Simulation summary

amorphous InGaZnO4 (cooled at 270 K/ps), O atom (bonded to 1 In and 2 Ga; to 2 In and 1 Ga without the defect; 2.70 Å from the defect) at interstitial H (charge -1; as a hydroxyl; nearest metals Zn at 2.4 Å, Ga at 2.4 Å, Ga at 2.8 Å, Ga at 3.4 Å and Ga at 3.6 Å)
functional: LAK on r2SCAN geometries
remark: such values missed their lab check; a learned potential made the glass; metals trap two of the electrons, and in HSE06 such forms are almost never as stable as charge +1; includes a lasting rearrangement of the glass
quadrupole coupling C_Q of ¹⁷O: 4.95 MHz

product complex of the gas-phase reaction Hf(CH3O)(MeCp)2(CH3) + B(OH)(OSiH3)2 → Hf(OB(OSiH3)2)(MeCp)2(CH3) + CH3OH, singlet; second reactant: a molecular model of boron's hydroxyl; surface modeled: silica
functional: ωB97X-D3(BJ)
entropy at 298 K and 1 bar relative to the separated reactants: -180.2 J/(mol K)
total Hirshfeld charge on the first reactant's atoms: 0.18 e

a Si dangling bond (backed by two Si and one O) near the interface of HfO2 on Si(001), 0.6 Å into the Si from interface 2, the lower (001) face of Si against HfO2
functional: HSE
remark: one site in one model; this method missed its lab check
isotropic Si-29 hyperfine coupling of the atom with the most spin (charge state 0): -408.9 MHz

decomposition of Si3H8* to SiH3SiH2* + SiH3* on Si-terminated CoSi2(111) with an overlayer of 16.1 Si atoms nm⁻², 1.12 nm² surface supercell
functional: harmonic transition-state theory on r2SCAN+rVV10//rev-vdW-DF2
remark: the same calculation in rev-vdW-DF2 missed its lab check on clean surfaces' barriers
log10 of the forward rate constant in s⁻¹ (200 °C): 2.8
log10 of the forward rate constant in s⁻¹ (300 °C): 4.4
log10 of the forward rate constant in s⁻¹ (400 °C): 5.6
log10 of the backward rate constant in s⁻¹ (300 °C, per site at unit coverages): -7.8
log10 of the reaction probability per collision from the gas (300 °C): -8.1

gas-phase reaction TiCl3(OiPr) → TiCl3(OH) + propene
functional: CCSD(T)//PBE0-D3(BJ)
remark: not checked against measurements
reaction enthalpy at 298 K: 93.7 kJ/mol

CH2NC(ads) → CH2(ads) + CN(ads) on IrSi(011) with Si termination, axes b < a < c
functional: harmonic transition-state theory on optB88-vdW//rev-vdW-DF2
remark: the same calculation in rev-vdW-DF2 missed its lab check on barriers
log10 of the forward rate constant in s⁻¹ (200 °C): -0.6
log10 of the forward rate constant in s⁻¹ (300 °C): 2.1
log10 of the forward rate constant in s⁻¹ (400 °C): 4.0
log10 of the backward rate constant in s⁻¹ (300 °C, per site at unit coverages): 3.9

pre-reaction complex of the gas-phase protolysis TiCl4 + H2O2 → Ti(OOH)Cl3 + HCl, total electron spin 0
functional: ωB97X-D3(BJ)
Ti-Cl distance (bond that the reaction breaks): 2.22 Å
Ti-Cl Mayer bond order (bond that the reaction breaks): 1.04
H-O distance (bond that the reaction breaks): 0.98 Å
H-O Mayer bond order (bond that the reaction breaks): 0.94
Ti-O distance (bond that the reaction forms): 2.32 Å
Ti-O Mayer bond order (bond that the reaction forms): 0.32

CO on Co/Si-terminated CoSi(100) in the presence of preadsorbed SiCl (9.4 × 10¹⁴ cm⁻²), 1.17 nm² surface supercell
functional: rev-vdW-DF2
remark: the layer rearranges into a higher form than its reference, and a lower one may exist
shortest bond from adsorbate C to surface Co: 1.75 Å
C-O bond length within the adsorbate: 1.15 Å

the reaction Ru(EtCp)(dmpd)* → Ru(CH3C(CH)CHC(CH2)CH3)(EtCp)* + H* on Ru(0001) precovered with 0.6 dmpd per nm², 1.59 nm² cell, dmpd: 2,4-dimethylpentadienyl
functional: RPBE//rev-vdW-DF2
remark: the reactant is unbound in this method, so this means little
activation barrier from the adsorbed reactant: 1.87 eV

amorphous mixed oxide of indium, gallium and zinc in the atomic proportions 2:1:2, Zn atom (neighbours O at 1.97, 1.97, 1.98 and 2.16 Å; nearest metal Ga at 2.69 Å; 2.2 Å from the defect) at an O vacancy (charge +2; the missing O was bonded to 1 Ga and 3 Zn; nearest metals Ga at 1.8 Å, Zn at 2.0 Å, Zn at 2.2 Å, Zn at 2.7 Å and In at 3.6 Å)
functional: HSE06 on r2SCAN geometries
remark: such values missed their lab check; a learned potential made the glass
quadrupole coupling C_Q of ⁶⁷Zn: 26.3 MHz
field-gradient asymmetry η: 0.44

the aqueous cleavage of the Ge-Si bond of Ge(OH)3-SiH3 (a cluster model of SiGe) by water, 3 further explicit waters, in pure water, associative path
functional: r2SCAN-D4/SMD//B3LYP-D4
remark: this method missed its lab check; ωB97M-V's barriers for Ge and SiGe are far above those from measured etch rates
Gibbs energy barrier at 25 °C (largest rise from the reactants or any minimum reached first): 159.8 kJ/mol
log10 of the Eyring rate per bond in s⁻¹ (25 °C, in pure water): -15.2

amorphous In2O3 (a-In2O3), O atom (neighbours In at 2.05 Å (which has 6 O), In at 2.07 Å (5 O), In at 2.11 Å (6 O)), pristine structure from quench run 1, 1 eV line broadening, absolute energy scale set by the measured peak of ZnO
functional: r2SCAN with a full core hole
remark: not checked against measurements; a learned potential made the glass
peak cross-section of the O K-edge absorption (1st of 2 peaks): 1.05 Mb
peak cross-section of the O K-edge absorption (2nd of 2 peaks): 0.89 Mb

reaction Rh(EtCp)(CO)2* + O* → Rh(EtCp)(CO)* + CO2* on Rh(111)
functional: harmonic transition-state theory on rev-vdW-DF2
remark: this method missed its lab check on barriers
log10 of the forward rate constant in s⁻¹ (200 °C, per site at unit coverages): -0.9
log10 of the forward rate constant in s⁻¹ (300 °C, per site at unit coverages): 1.5
log10 of the forward rate constant in s⁻¹ (400 °C, per site at unit coverages): 3.2
log10 of the backward rate constant in s⁻¹ (300 °C, per site at unit coverages): 2.7

α-cristobalite SiO2(101) with a surface NH2 density of 4.9 nm⁻², band of the scissor of NH2 bonded to Si (7 modes per cell) at the reacting site before the step N-H* + HfCl4 → N-HfCl3* + HCl, 1.6 nm² supercell
functional: r2SCAN+rVV10
remark: such values missed their lab check in r2SCAN+rVV10; one of several forms of this termination
harmonic wavenumber (intensity-weighted mean): 1580 cm-1
harmonic wavenumber with D in place of H: 1179 cm-1

bilayer model 2 of a-SiO2 on top of a-InGaZnO4, O atom (bonded to 2 Si at 1.54 to 1.66 Å with an angle of 160°; 2.4 Å from the defect's centre; 2.8 Å into the amorphous SiO2 from the interface) at an O vacancy (charge +2; 0.4 Å into the amorphous SiO2 from the interface) in a stack
functional: HSE06 ΔSCF
remark: atoms' shifts narrowly missed their lab check; one small model of the interface; includes a wider rearrangement of the stack
core-level O 1s binding-energy shift (relative to the same atom without the defect): 1.99 eV

gas-phase dissociative ionization e⁻ + Ni(dmap) → Ni + dmap⁺ (rearranged) + 2 e⁻, dmap: 1-dimethylamino-2-propoxo
functional: B2GP-PLYP-D3(BJ)//ωB97X-D3(BJ)
remark: not checked against measurements; the double hybrid and the other functionals disagree; spin-contaminated; an electronic state is unsure
thermochemical threshold energy at 0 K: 7.44 eV

Nd2CuO4-type La2PdO4, r2SCAN-relaxed structure
functional: r2SCAN + Boltzmann transport with a constant relaxation time
remark: this method missed its lab check on Hall coefficients for a constant mean free path; it has a gap, or nearly one, in some functional, so may be no metal; the mean Hall coefficient's sign depends on the scattering that is assumed; may not be converged; so anisotropic that a polycrystal's value can lie far from the mean; numerically unsure, as it hardly conducts in one direction
ordinary weak-field Hall coefficient at 295 K (negative if electron-like) (field along a): 3.63 ×10⁻¹⁰ m³/C
ordinary weak-field Hall coefficient at 295 K (negative if electron-like) (field along c): -34.2 ×10⁻¹⁰ m³/C
ordinary weak-field Hall coefficient at 295 K (negative if electron-like) (averaged over directions): -8.98 ×10⁻¹⁰ m³/C

pristine Cu(111), isopropanol adsorbed, 0.88 nm² surface unit cell
functional: r2SCAN+rVV10
change in the cell's dipole moment on adsorption (positive if its positive end points outward): 0.48 e Å
change in work function on adsorption: -0.97 eV
zero-point correction to the adsorption energy: 0.01 eV
harmonic entropy of adsorption (250 °C, 1 bar): -152 J/(mol K)

first intermediate in the H2SO4-assisted hydrolysis of the Si-N bond of the silicon nitride cluster model Si(NH2)2(OH)-NHSiH3 in aqueous solution, 3 further explicit waters, etchant at 1 mol/L, its parts already together, associative path; at this point: adduct
functional: B3LYP-D4/C-PCM
Si-N distance (bond to the leaving group): 1.709 Å

gaseous Mo(C6H6)(CO)3⁻, doublet, anion of: (benzene)tricarbonylmolybdenum
functional: ωB97X-D3(BJ)
zero-point energy: 3.379 eV

CsCl-type RuAl, zinc dopant on a ruthenium site (ZnRu)
functional: r²SCAN
remark: not checked against measurements
isotropic principal value of the elastic dipole (positive if it expands the crystal): 2.3 eV

2H-WSe2 (P6_3/mmc), arsenic dopant on a selenium site (AsSe)
functional: r2SCAN+rVV10 with HSE06 band edges + a hydrogenic model with r2SCAN's band mass
remark: this method missed its lab check
transition level above valence band (0/-1): 0.09 eV
transition level below conduction band (0/-1): 1.41 eV

gaseous Al(SiH3)3⁺, doublet, cation of: tris(silyl)aluminium
functional: ωB97X-D3(BJ)
shortest Al-Si distance (center to ligand): 2.437 Å
longest Al-Si distance (center to ligand): 2.548 Å
smallest Si-Al-Si angle: 80 degrees
largest Si-Al-Si angle: 141 degrees

wurtzite Al0.67Sc0.33N with 2.08% Ti on the cation sublattice and 2.08% C on the anion sublattice, no applied stress, one SQS realization with cell contents Al31Sc16TiCN47, uniformly poled (one domain)
functional: GGA-PBEsol
remark: not checked against measurements
piezoelectric constant e33: 2.81 C/m²
piezoelectric constant e31: -0.79 C/m²
piezoelectric constant e15: -0.23 C/m²
piezoelectric constant e31,f of a clamped film: -2.90 C/m²